With MACE-MPA-0 (machine-learned potential), we obtain for Hf<sub>5</sub>TaGeC<sub>3</sub> [P3m1] (remark: without LO-TO splitting) a highest Γ-point phonon frequency of 557 cm^-1.

With EAM (force field), we obtain for Ta<sub>3</sub>W<sub>2</sub>Mo<sub>3</sub> [Pmmm] (+2% biaxial strain in the (001) plane) an atomic volume of 16.8 Å^3/atom.

With r2SCAN+D3(BJ), we obtain for TiPt<sub>2</sub>S<sub>5</sub>Se [Cm] a calculated band gap E<sub>g</sub> of 0.80 eV.

With optPBE-vdW, we obtain for C<sub>6</sub>H<sub>11</sub>Cl<sub>3</sub>O<sub>2</sub> [P2<sub>1</sub>/c] (at 2 GPa) a calculated band gap E<sub>g</sub> of 5.28 eV.

With optB88-vdW, we obtain for CuMoO<sub>4</sub> [Cmcm] (+2.4% uniaxial strain along [100]) a highest spin moment of any atom of 0.584 Bohr magnetons.

Calculations on Sr2AuP [R3m] (on the lattice of Ba2AuP) with r²SCAN (remark: doubtful) yield a m<sub>h</sub>* (harmonic average over directions) of 1.667 mₑ.

Calculations on CeNiHg [P-62m] with r²SCAN yield a ρ of 10.89 g cm⁻³, an average nearest-neighbor distance of 2.806 Å, a lattice parameter a of 7.431 Å, a lattice parameter c of 3.821 Å and an average Hg-site bond length (12 nearest neighbors) of 3.078 Å.

With DD-PBE0, we obtain for PbMg<sub>2</sub>S<sub>3</sub> [P3m1] a calculated min. direct gap of 2.717 eV.

With r²SCAN, we obtain for Cs<sub>2</sub>SiH<sub>6</sub> [Fm-3m] (-1% uniaxial strain along [001]) (remark: doubtful: two programs disagree under PBEsol) a m<sub>h</sub>* (harmonic average over directions) of 1.992 mₑ.

Calculations on AuCu [Pm-3m] (-2.4% biaxial strain in the (001) plane) with r²SCAN (remark: doubtful: the k-mesh, or the interpolation on it, may be too coarse) yield a strain energy per atom of -4.666 meV atom⁻¹.

Calculations on ScCo2NbO6 [R3] with PBE+U yield a net spin moment of 0.00 μB per atom.

With PBEsol, we obtain for Ta<sub>2</sub>Ir<sub>5</sub>RuGe<sub>4</sub> [I4/mmm] a formation energy from the elements of -0.32 eV/atom.